According to r2SCAN+rVV10, a short-circuited Mo(110)/Hf<sub>0.5</sub>Zr<sub>0.5</sub>O<sub>2</sub>(001)/Mo(110) capacitor with a polar Pca2_1 film (8 cation planes thick, ordered alloy, bcc Mo strained to fit the film, abrupt single-domain model, polarization counted from cubic fluorite, polarized from bottom to top, with one O vacancy between cation planes 2 and 3 from the bottom, on a site that is threefold in the bulk, one per 79 Å², neutral cell, planes counted from the interface that the polarization points away from) (remark: not checked against measurements) has an out-of-plane polar cation–anion displacement δ<sub>z</sub> in cation plane 2 of 0.15 Å, an out-of-plane polar cation–anion displacement δ<sub>z</sub> in cation plane 3 of 0.30 Å, an out-of-plane polar cation–anion displacement δ<sub>z</sub> in cation plane 4 of 0.31 Å, an out-of-plane polar cation–anion displacement δ<sub>z</sub> in cation plane 5 of 0.31 Å, an out-of-plane polar cation–anion displacement δ<sub>z</sub> in cation plane 6 of 0.31 Å and an out-of-plane polar cation–anion displacement δ<sub>z</sub> in cation plane 7 of 0.31 Å.